Si(110), with one F on each top Si atom, etch step (*Si)(*SiF)2SiF + H2O(g) → (*Si)(*SiF)SiF(OH) + *SiHF (H2O breaking the Si-Si chain bond), 1.25 nm² cell; transition-state theory on r2SCAN+rVV10 (remark: this method missed its lab check on barriers); log10 of the rate of crossing the barrier in s⁻¹ (from the gas at 1 Torr, per free site, 25 °C) -37.6; log10 of the rate of crossing the barrier in s⁻¹ (from the gas at 1 Torr, per free site, 250 °C) -20.4; log10 of the rate of crossing the barrier in s⁻¹ (from the gas at 1 Torr, per free site, 600 °C) -11.0; log10 of the rate constant of crossing the barrier in s⁻¹ (from the adsorbed state, 25 °C) -34.2; log10 of the rate constant of crossing the barrier in s⁻¹ (from the adsorbed state, 250 °C) -14.4; log10 of the rate constant of crossing the barrier in s⁻¹ (from the adsorbed state, 600 °C) -3.9
NH₂-covered α-cristobalite SiO₂(101) (4.9 groups per 100 Å²), reaction N-H* + Si2Cl6 → N-Si(SiCl3)Cl2* + HCl (first ligand exchange; SiCl3 = trichlorosilyl), A = 1.63 nm² per surface cell; transition-state theory on RPBE//r2SCAN+rVV10 (remark: r2SCAN+rVV10 missed its lab check on barriers; a higher saddle may lie on the way; the products lie above the transition state; the surface is metastable, as it has a lower form); log10 of the rate of crossing the barrier in s⁻¹ (from the gas at 1 Torr, per free site, 100 °C) -17.5; log10 of the rate of crossing the barrier in s⁻¹ (from the gas at 1 Torr, per free site, 200 °C) -14.1; log10 of the rate of crossing the barrier in s⁻¹ (from the gas at 1 Torr, per free site, 300 °C) -11.9; log10 of the rate of crossing the barrier in s⁻¹ (from the gas at 1 Torr, per free site, 400 °C) -10.3